{"formula": "SnIn7La4Ca2Sr2", "sg": "#166", "case": "long dopant–dopant distance", "xc": "r2SCAN", "shortest distance between the two Sn atoms [Å]": 6.761}
{"formula": "Pt2IrTi", "sg": "#123", "case": "neutral missing Ir atom, supercell of 32 atoms", "xc": "HSE06", "density of states within about 0.4 eV of the Fermi level [states/eV per atom]": 0.366}
{"formula": "Cu4Ge2Se5S", "sg": "#1", "xc": "r2SCAN+D3(BJ)-ATM", "volume [Å³/atom]": 21}
{"formula": "In3AlAs2Sb2", "sg": "Pmm2", "case": "neutral In-on-Sb antisite (next to 4 In), 32-atom cell, from the pure elements", "xc": "TM", "remark": "doubtful: it includes the strain energy of another functional's geometry", "defect formation energy [eV]": 1.4}
{"formula": "ZrTi2Te6", "sg": "P-31m", "case": "Ta substituting for Ti, 1 in 6", "xc": "HSE12s", "density of states within about 0.4 eV of the Fermi level [states/eV per atom]": 0.270}
{"formula": "InZrSeS", "sg": "#160", "xc": "rev-vdW-DF2", "density of states within about 0.4 eV of the Fermi level [states/eV per atom]": 0.420}
{"formula": "Y3Cu3Al2In", "sg": "Amm2", "xc": "r2SCAN", "remark": "doubtful: the reference from which the result counts may be unsound", "energy of mixing from YCuIn and YCuAl in the P-62m structure [meV/atom]": 2.951}
{"formula": "WCaF6(110) surface", "sg": "#225", "case": "8.9 Å thick", "xc": "TM", "calculated band gap [eV]": 0.0}
{"formula": "FeLa2LiO6", "sg": "#148", "case": "vanadium-on-Fe substitution, 1 of 4 replaced", "xc": "r2SCAN+rVV10", "remark": "not the ground state", "net spin moment of the cell [μB]": 9, "largest spin moment on one atom [μB]": 2.451}
{"formula": "VHf5C2N4", "sg": "#156", "case": "neutral Hf-on-vanadium antisite, supercell of 48 atoms", "xc": "mBEEF", "remark": "doubtful: the cells may differ in a second way, such as a distortion that only some of them made, so their differences needn't come from the stated change", "density of states within about 0.4 eV of the Fermi level [states/eV per atom]": 0.285}
{"formula": "ZnB2CrO6", "sg": "R-3", "xc": "r2SCAN", "lattice constant a [Å]": 4.608, "lattice constant c [Å]": 14.34}
{"formula": "NaP", "case": "film with its surfaces parallel to the (001) planes, ~10 Å thick, outermost Na replaced by Cs", "xc": "LDA", "calculated smallest direct gap [eV]": 0.634}
{"formula": "hexagonal Gd2O3(11-20) surface", "case": "5.6 Å thick", "xc": "HSE06", "ionization energy [eV]": 4.3}
{"formula": "rock-salt MgSe", "sg": "Fm-3m", "case": "Sn substituting for Se, 1 in 27", "xc": "HLE17", "calculated widest gap near the Fermi level [eV]": 0.625, "calculated gap between filled and empty levels [eV]": 0.000, "experiment": "undoped MgSe (zinc blende, F-43m): band gap = 4.05 eV (300 K)"}
{"formula": "Cr5V3", "sg": "#65", "case": "neutral vanadium-on-Cr antisite (site 3 of 3), supercell of 32 atoms", "xc": "HSE12s", "density of states within about 0.4 eV of the Fermi level [states/eV per atom]": 0.653}
{"formula": "AlCuV(001) surface", "sg": "#129", "case": "8.4 Å thick", "xc": "r2SCAN", "calculated band gap [eV]": 0.0}
{"formula": "YScO3", "sg": "R3", "case": "neutral Sc vacancy (site 2 of 2), 30-atom cell", "xc": "PBEsol", "net spin moment of the cell [μB]": 3, "largest spin moment on one atom [μB]": 0.638}
{"formula": "CuNi2S6", "sg": "#12", "xc": "HSE06+D3(BJ)", "density of states within about 0.4 eV of the Fermi level [states/eV per atom]": 0.214}
{"formula": "Sn3Cu2(0001) surface", "sg": "#167", "case": "5.2 Å thick", "xc": "LDA", "work function [eV]": 4.4}
{"formula": "Al6Ag4Ca", "sg": "#187", "case": "Cu-on-Ag substitution (9-fold site), 1 of 12 replaced", "xc": "PBEsol", "density of states within about 0.4 eV of the Fermi level [states/eV per atom]": 0.302}
{"formula": "PtNb", "case": "film with its surfaces parallel to the (100) planes, ~9 Å thick, outermost Nb replaced by Ti", "xc": "r2SCAN", "density of states within about 0.2 eV of the Fermi level [states/eV per atom]": 1.222}
{"formula": "Sn2O3", "sg": "#12", "case": "two-dimensional crystal, 1-layer slab", "xc": "LDA", "ionization energy [eV]": 5.5}
{"formula": "BeGePAs", "sg": "#9", "case": "Sb-on-P substitution, 1 of 8 replaced", "xc": "MS0", "remark": "doubtful: it includes the strain energy of another functional's geometry", "substitution energy [eV]": 1.3}
{"formula": "Ba2GeO4(001) surface", "sg": "#139", "case": "6.5 Å thick", "xc": "MS-PBEl", "electron affinity [eV]": 0.8}